Simulation summary

orthorhombic ScZrAl2 [Pmma, orthorhombic]; r²SCAN; average Sc Bader charge: 1.26 e; average Zr Bader charge: 0.82 e; average Al Bader charge: -1.04 e
hexagonal Hf5Sn3Ge [P63/mcm, hexagonal]; r²SCAN; average Hf Bader charge: 1.18 e; average Sn Bader charge: -1.49 e; average Ge Bader charge: -1.42 e
monoclinic C4H6N11NaO2 [C2/c, monoclinic]; r²SCAN+rVV10; average Na Bader charge: 0.91 e; average C Bader charge: 1.30 e; average O Bader charge: -1.26 e; average N Bader charge: -0.59 e; average H Bader charge: 0.48 e
cubic TcTeS [F-43m, cubic]; r²SCAN; average Tc Bader charge: 0.70 e; average Te Bader charge: -0.15 e; average S Bader charge: -0.55 e
RbLaMgBr6 [P-31c]; r²SCAN+rVV10; average Rb Bader charge: 0.86 e; average La Bader charge: 2.03 e; average Mg Bader charge: 1.72 e; average Br Bader charge: -0.77 e
monoclinic Li2IrO4 [C2/m, monoclinic]; r²SCAN; average Li Bader charge: 0.90 e; average Ir Bader charge: 2.25 e; average O Bader charge: -1.01 e
monoclinic Rh8Pt2Sn [C2/m, monoclinic]; r²SCAN; average Rh Bader charge: -0.05 e; average Pt Bader charge: -0.27 e; average Sn Bader charge: 0.92 e
monoclinic LiAlTeSe [Cc, monoclinic]; r²SCAN+rVV10; average Li Bader charge: 0.88 e; average Al Bader charge: 2.13 e; average Te Bader charge: -1.45 e; average Se Bader charge: -1.57 e